Within HSE06, ZnTiN2 (zinc titanium nitride) (space group P21, No. 4) is found to have a calculated lowest direct bandgap of 2.63 eV.

Within r2SCAN+U, NaNi3O6 (space group C2/m, No. 12) is found to have an incompressibility of 75 GPa.